Computed values

MEAM (force field) gives Mn5Ni in P-62m a bulk modulus of 141 GPa.